First-principles data

We ran r2SCAN+rVV10 on Na2ZnS2 [Ibam] and found that its compression modulus is 38 GPa.
We ran HSE06 hybrid DFT on α-B6O and found that its calculated band-gap energy is 2.81 eV.
When Y11RuF36 [P1, no. 1] is calculated with r2SCAN0, the calculated minimum vertical gap between the valence and conduction bands is 6.58 eV, the mass density is 5.43 g/cm3 and the energy above the lowest-energy combination of other phases is 41 meV/atom.
We ran r2SCAN meta-GGA on TlSr16Sc15O40 [Cm, no. 8] and found that its total magnetic moment per atom is 0.00 μ_B/atom.
We ran r2SCAN meta-GGA on the (11-20) face of Ba4RuO6 [R-3c, no. 167] (remark: on (11−20), C next to Ba, H to Ba and O) and found that its energy barrier for CH4 dissociation from the molecularly adsorbed state (r²SCAN) is 0.83 eV, its activation barrier Ea for dissociative adsorption of CH4(g) calculated with the r2SCAN functional is 0.667 eV and its transition-state energy ETS for dissociative adsorption of CH4 (r²SCAN) is 0.67 eV.
We ran HSE06 hybrid DFT on ZnAl2Te4 [I-4, no. 82] (carriers: electrons) and found that its smallest principal electron effective mass (HSE06) is 0.28 m_0, its HSE06 electron effective mass along the heaviest direction is 0.32 m_0, its assured DOS mass md* for electrons from HSE06 is 0.33 m_0, its electron complexity factor (HSE06) is 3.4, its assured Fermi surface complexity factor for electrons from HSE06 is 1.1 and its smallest HSE06 direct gap between the first and second conduction bands near the band edge is 0.21 eV.
When CaFe2O4-type SrY2O4 is calculated with a search for surface states (r2SCAN), the calculated energy depth to which empty surface states extend into the bandgap is 0.47 eV, the calculated extent of occupied surface states into the band gap is 0.22 eV and the calculated total extent of surface states into the band gap is 0.69 eV.
When Cu2ZnSiTeS3 [Cm, no. 8] is calculated with r2SCAN+rVV10, the mass density is 4.71 g/cm3, the energy above the lowest-energy combination of other phases is 48 meV/atom and the E_coh per atom is 3.83 eV atom⁻¹.